Calculated properties

With scalar-relativistic CCSD(T), we obtain for a pair of neutral Cd and W atoms in vacuum (lowest state found, referenced to the free atoms) (remark: not checked against measurements; lacks spin-orbit coupling, which matters here) an interaction energy at a separation of 1.1 Å of 168.0 eV, an interaction energy at a separation of 1.2 Å of 109.5 eV, an interaction energy at a separation of 1.3 Å of 72.55 eV, an interaction energy at a separation of 1.4 Å of 48.75 eV, an interaction energy at a separation of 1.5 Å of 33.23 eV and an interaction energy at a separation of 1.6 Å of 22.52 eV. With transition-state theory on PBE0-D3(BJ), we obtain for the gas-phase reaction BBr3 + HF → BFBr2 + HBr (remark: not checked against measurements; the barrier from the reactants' complex may be much higher) a log10 k<sub>eff</sub> (s⁻¹) per molecule at 100 Pa co-reactant pressure and 200 °C of -2.4, a log10 k<sub>eff</sub> (s⁻¹) per molecule at 100 Pa co-reactant pressure and 300 °C of -1.5 and a log10 k<sub>eff</sub> (s⁻¹) per molecule at 100 Pa co-reactant pressure and 400 °C of -0.8. Calculations on an unsupported (101) nanosheet comprising 8 cationic layers of t-Hf<sub>0.5</sub>Zr<sub>0.5</sub>O<sub>2</sub> (P42/nmc) (4 H<sub>2</sub>O adsorbed on each side of the slab per 45 Å² cell, Hf and Zr on alternating planes, indexed to a 3.6 × 3.6 × 5.2 Å bulk cell) with PBEsol on r²SCAN+rVV10 geometries (remark: the same calculation in r2SCAN+rVV10 missed its lab check) yield a surface energy γ (mean of both faces, relative to the crystal and free H2O at 0 K) of -0.3 J m-2 and a ΔE per adsorbed H<sub>2</sub>O with respect to the clean film (negative when adsorption is favored) of -1.095 eV. Calculations on the point defect Ta<sub>Al</sub> in AlN (charge state 0, 2 unpaired spins, defect concentration 1e20 cm⁻³, isotropic average) with PBEsol (partly with r²SCAN force constants) + T-matrix and Boltzmann transport (remark: the same calculation in r2SCAN missed its lab check; leaves out scattering by the defect's spin or reorientation) yield a lattice contribution to thermal conductivity at 300 K including boundary scattering with L<sub>b</sub> = 20 nm of 26.5 W/m-K, a lattice contribution to thermal conductivity at 300 K including boundary scattering with L<sub>b</sub> = 100 nm of 49.9 W/m-K and a lattice contribution to thermal conductivity at 300 K including boundary scattering with L<sub>b</sub> = 1000 nm of 69.5 W/m-K. Calculations on gaseous SiI3⁺ (singlet, cation of: triiodosilyl radical) with ωB97X-D3(BJ) yield a vibrational wavenumber in the harmonic approximation (mode 1 out of 6, lowest first) of 79 1/cm, a vibrational wavenumber in the harmonic approximation (mode 2 out of 6, lowest first) of 80 1/cm, a vibrational wavenumber in the harmonic approximation (mode 3 out of 6, lowest first) of 171 1/cm, a vibrational wavenumber in the harmonic approximation (mode 4 out of 6, lowest first) of 201 1/cm, a vibrational wavenumber in the harmonic approximation (mode 5 out of 6, lowest first) of 538 1/cm and a vibrational wavenumber in the harmonic approximation (mode 6 out of 6, lowest first) of 538 1/cm. Calculations on the Ga<sub>Zn</sub>–Va<sub>In</sub> complex in InGaZnO<sub>4</sub> (space group P2/m) (Ga and Zn ordered in rows, charge -2, on the In site with 6 O at 2.15 to 2.21 Å, atom: Ga with 5 O at 1.82 to 2.35 Å, part of the defect) with r²SCAN ΔSCF (remark: such values missed their lab check, which had only other elements) yield a Ga 2p BE shift vs. pristine crystal of -0.30 eV, an initial-state contribution to the Ga 2p core-level shift relative to the perfect crystal of -0.30 eV and a ΔE<sub>B</sub>(Ga 2p) due to final-state effects (vs. the pristine host) of 0.00 eV. Calculations on an ordered monolayer of the phosphonic acid C8H19O3P (R-PO(OH)2 → RPO3* + H2, R = octyl) on bare Co(0001) (3.17 molecules per nm², 1 per cell) with rev-vdW-DF2 (remark: not checked against measurements; uncertain by about 0.2 μB) yield a m<sub>spin</sub>(coated FM slab) − m<sub>spin</sub>(uncoated FM slab) of 0.1 μB per molecule. With ωB97M-V//ωB97X-D3(BJ), we obtain for O⁺ fragment ion production via e⁻ + SOI<sub>2</sub> → SI<sub>2</sub> + O⁺ + 2e⁻ in the gas phase (remark: not checked against measurements) a thermochemical threshold at 0 K of 17.54 eV. With CCSD(T)//ωB97X-D3(BJ), we obtain for the gas-phase dissociative electron attachment e⁻ + PbOCl2 → PbCl2 + O⁻ (remark: not checked against measurements) a thermochemical threshold at 0 K of -0.40 eV. With PBE0-D3(BJ) on r²SCAN+rVV10 geometries, we obtain for one Ne atom in a-Si<sub>3</sub>N<sub>4</sub> (at the bottleneck of one simulation cell, within a ring of 5 Si and 5 N, centered 2.01 Å from the nearest atom of the unperturbed glass, shortest contact Ne···N 2.23 Å) (remark: not checked against measurements; a learned potential made the glass) a permeation energy barrier ΔE<sub>perm</sub> (top of the easiest pathway through the glass, with the free gas as zero) of 2.93 eV and an E<sub>a</sub> for diffusion (highest transition state on the easiest route through the glass vs. the most stable site) of 2.74 eV. With rev-vdW-DF2//r²SCAN+rVV10, we obtain for the reaction SiHCl3(g) → SiCl3* + H* (dissociative adsorption) at the two atoms of one dimer (bare Ge and bare Ge) on clean Si(001)-(2×1) surface (surface cell area 2.36 nm²) (remark: not checked against measurements) a ΔE<sub>ads</sub> before reaction (negative if bound) of -0.45 eV and a reaction energy relative to the separated reactants of -1.57 eV. Calculations on the point defect Zn<sub>Sr</sub> in cubic SrTiO<sub>3</sub> (space group Pm-3m) with DD-RSH-CAM (remark: the carriers may be the host's own; a charge may not be stable) yield a most positive thermodynamically stable charge state of 2 e. Calculations on the reaction Mo(N(CH3)2)2* + H* → Mo(N(CH3)2)* + HN(CH3)2* on Si-terminated tetragonal MoSi2(112) with RPBE//rev-vdW-DF2 yield an activation energy E<sub>a</sub> (reference: reactants adsorbed separately) of 1.83 eV. Calculations on Al on Zr's site in ZrO2 (space group Pca21) with DFT-r2SCAN yield a nearest-neighbour Al–O distance, charge state +1 of 1.83 Å and an aluminum displacement from the lattice site in the +1 charge state of 0.45 Å. Calculations on a complex of an O vacancy with extra H and F near the SiO<sub>2</sub>/InGaZnO<sub>4</sub> interface (both amorphous, model 2) (6.6 Å deep in a-InGaZnO<sub>4</sub>, measured from interface 1) with DFT-r2SCAN (remark: one site in one model; this method missed its lab check) yield an O-H bond length, charge state +2 of 1.024 Å, a ν̃_harm(O-H), charge state +2 of 2605 1/cm and a harmonic ω(O-D) at charge state +2 of 1896 1/cm. Calculations on (Ca, Nb) co-doped monoclinic HfO<sub>2</sub> (P21/c) with 3.12% Ca and 6.25% Nb on the cation sites (0 GPa, Hf<sub>29</sub>Nb<sub>2</sub>CaO<sub>64</sub> quasirandom supercell, single configuration) with r²SCAN+rVV10 yield an average Bader charge of Nb of 2.88 e, an average Bader charge of Hf of 2.72 e, an average Bader charge of Ca of 1.57 e and an average Bader charge of O of -1.35 e. Calculations on an O atom (neighbours Ga at 1.84 Å (which has 4 O), In at 2.12 Å (5 O), In at 2.20 Å (5 O); 2.53 Å from the defect) at an O vacancy (charge +1; the missing O was bonded to 2 In and 1 Ga; nearest metals In at 1.9 Å, In at 2.0 Å, Ga at 2.3 Å, Ga at 3.6 Å and Ga at 3.6 Å) in a-InGaO (In:Ga = 1:1) with LAK on r²SCAN geometries (remark: not checked against measurements; a learned potential made the glass; this form is never the stable one in HSE06) yield a Fermi contact coupling A<sub>iso</sub> of ¹⁷O of -50.8 MHz, a principal value of A(¹⁷O) with the smallest magnitude of -42.5 MHz, a ¹⁷O hyperfine principal value (intermediate in magnitude) of -42.9 MHz and a principal value of A(¹⁷O) with the largest magnitude of -66.9 MHz. With DFT-r2SCAN, we obtain for interstitial C at the coincidence interface of C54 TiSi2(001) with Ru(0001) (most stable interstitial site, one solute atom per 0.79 nm², matched at 1:3 surface cells, rotated by 29.9°, Ru strained by 2% and 1.4%, with a the shortest axis and c the longest) (remark: not checked against measurements; an idealized interface, with no sites tried inside the Ru) a segregation energy referenced to an interstitial site in bulk TiSi<sub>2</sub> (negative values favor segregation) of -0.72 eV. With RPBE//rev-vdW-DF2, we obtain for the reaction Ti(N(CH3)2)3(Cp)* + H* → Ti(N(CH3)2)3* + CpH* on Al-terminated γ-TiAl(110) (remark: this method puts whole depositions too far uphill) a Δ<sub>r</sub>E for separately adsorbed species of -0.24 eV. With r²SCAN+rVV10, we obtain for a pseudomorphically strained Re thin film on an adsorbate-free TiC(100) substrate an ε<sub>∥</sub> relative to bcc (100) at the same atomic volume (+ tensile, − compressive) of -0.8 %. Calculations on Sn-doped 3C-SiC (F-43m) with 3.12% of the C sites substituted (1.5×10²¹ cm⁻³) (neutral dopants arranged periodically, fixed undoped r2SCAN cell, without spin-orbit interaction) with HSE06 on r²SCAN geometries (remark: not checked against measurements) yield a change in energy on doping of the lowest level arising from the conduction band edge splitting of -0.307 eV, a spectral weight of the lowest level of the split conduction band edge of 31 %, a shift with doping of the next-to-lowest level of the split conduction band minimum (CBM) of 0.104 eV and a spectral weight of the first excited sublevel of the split conduction band minimum (CBM) of 65 %. Calculations on the band of the bend of SiH bonded to three Si (2 modes per cell) at the reacting site after the step Si-H* + HfBr4 → Si-HfBr3* + HBr on Si(100)-(2×1), with one H on each dimer atom (1.2 nm² cell) with DFT-PBEsol (remark: not checked against measurements; the product may have lower forms; rough, from few k-points) yield an IR band intensity per simulation cell (sum over both field directions parallel to the surface) of 550 km/mol. Calculations on zinc-blende-type GaN alloyed with Sc at a cation fraction of 37.5% (0 GPa, Ga<sub>30</sub>Sc<sub>18</sub>N<sub>48</sub> quasirandom supercell, single configuration) with DFT-PBEsol yield a unit-cell edge length a of 4.629 Å. Calculations on the reaction O-H* + Ru(tmm)(CO)3 → O-Ru(CO)3(tmm·H)* (Ru(tmm)(CO)3 = tricarbonyl(trimethylenemethane)ruthenium) at a full inhibitor layer of (dimethylamino)trimethylsilane (bound by SiMe3(NMe2) + H* → SiC3H9* + C2H7N; 3.9 per nm²), less one molecule per cell, on a-Ta<sub>2</sub>O<sub>5</sub> (4.7 OH/nm²) (lateral cell area 1.27 nm², under 10 Pa of gas) with transition-state theory on ωB97M-V//r²SCAN+rVV10 (remark: not checked against measurements; one patch of a glass that a learned potential made; the slab has a lower form; with estimated vibrations) yield a common logarithm of the forward reaction rate coefficient (per second, from the adsorbed state) at 250 °C of -3.0.